DFT results

Crystal & Space group & Case & Method & Remark & Result \\
\hline
TiPtNiCd & #119 & - & r2SCAN & - & density of states within about 0.2 eV of the Fermi level 0.529 states/eV per atom; mean Fermi velocity 2.089 10⁵ m/s \\
EuLaPd$_2$As$_2$ & #164 & - & PBEsol & - & density of states within about 0.2 eV of the Fermi level 1.747 states/eV per atom; spin polarisation near the Fermi level 86.38 %; largest spin moment on one atom 6.439 μB \\
Pd$_3$Cu$_2$ & #166 & - & LDA & - & density of states within about 0.2 eV of the Fermi level 1.026 states/eV per atom \\
Hf$_2$PdO & #63 & using the Hf$_2$PdN cell parameters & r2SCAN & - & density of states within about 0.2 eV of the Fermi level 0.328 states/eV per atom \\
Ag$_6$CdGa & #123 & using the Ag$_6$ZnGa cell parameters & LDA & - & density of states within about 0.2 eV of the Fermi level 0.289 states/eV per atom \\
RuIrO$_4$ & #65 & +3% strain along the [010] axis, no transverse cell relaxation & OFR2 & - & density of states within about 0.2 eV of the Fermi level 0.485 states/eV per atom; energy relative to the unstrained cell 13.78 meV/atom; uniaxial stress, positive in tension 13.77 GPa \\
La2GaTe & Cmcm & - & N12 & - & density of states within about 0.2 eV of the Fermi level 0.888 states/eV per atom \\
C15 ScCo$_2$ & - & FM state & r2SCAN & - & density of states within about 0.2 eV of the Fermi level 0.844 states/eV per atom; spin polarisation near the Fermi level -60.73 %; largest spin moment on one atom 1.362 μB \\
CoCrCl$_6$ & #148 & - & SOGGA11 & - & density of states within about 0.2 eV of the Fermi level 0.874 states/eV per atom; spin polarisation near the Fermi level -99.90 %; largest spin moment on one atom 2.609 μB \\
TaS2 & R-3m & +0.75% shear strain between [11-20] and [0001] & LDA & - & density of states within about 0.2 eV of the Fermi level 0.534 states/eV per atom; mean Fermi velocity 4.986 10⁵ m/s \\
Pt2Al3 & P63/mmc & - & LAK & - & density of states within about 0.2 eV of the Fermi level 0.397 states/eV per atom \\
Zr$_2$Ti$_4$GeAs$_2$ & #38 & at 4.5 GPa & WC & - & density of states within about 0.2 eV of the Fermi level 0.532 states/eV per atom \\
Zr6RuS & P-1 & - & HSE06 & - & density of states within about 0.2 eV of the Fermi level 0.382 states/eV per atom \\
Y2CoPdC & P4/mmm & +2% biaxial strain in the (001) plane & PBEsol & - & density of states within about 0.2 eV of the Fermi level 0.475 states/eV per atom; energy relative to the unstrained cell 11.16 meV/atom; mean in-plane stress, positive in tension 5.096 GPa \\
NiCu$_4$ & #139 & - & LAK & - & density of states within about 0.2 eV of the Fermi level 0.467 states/eV per atom \\
AgCu$_3$Zn$_4$ & #123 & under uniaxial strain of +0.75% in the [001] direction & r2SCAN+D3(BJ) & - & density of states within about 0.2 eV of the Fermi level 0.233 states/eV per atom \\
MoCu$_5$ & #65 & using the MoNi$_5$ cell parameters & PBEsol & - & density of states within about 0.2 eV of the Fermi level 0.930 states/eV per atom \\
Ti3TaC2N2 & R-3m & +0.75% biaxial strain in the (10-10) plane & SG4 & - & density of states within about 0.2 eV of the Fermi level 0.351 states/eV per atom \\
TiS & #187 & - & PBEsol & - & density of states within about 0.2 eV of the Fermi level 0.186 states/eV per atom; mean Fermi velocity 2.253 10⁵ m/s \\
Co3Cu3Sn2 & Amm2 & - & vdW-DF2 & - & density of states within about 0.2 eV of the Fermi level 0.901 states/eV per atom; spin polarisation near the Fermi level -40.52 %; largest spin moment on one atom 0.972 μB \\
Ga$_5$N$_3$PAs & #160 & - & rMS-RPBEl & doubtful & density of states within about 0.2 eV of the Fermi level 0.041 states/eV per atom \\
VIrRhCo & #47 & at 2 GPa & AM05 & - & density of states within about 0.2 eV of the Fermi level 0.613 states/eV per atom; mean Fermi velocity 4.140 10⁵ m/s \\
ZrS & #129 & under uniaxial strain of -2% in the [100] direction & PBEsol & - & density of states within about 0.2 eV of the Fermi level 0.654 states/eV per atom; mean Fermi velocity 4.967 10⁵ m/s; energy relative to the unstrained cell 1.785 meV/atom; uniaxial stress, positive in tension -1.857 GPa \\
AuIn$_3$Bi$_3$ & #42 & using the CuIn$_3$Bi$_3$ cell parameters & vdW-DF2 & - & density of states within about 0.2 eV of the Fermi level 0.451 states/eV per atom \\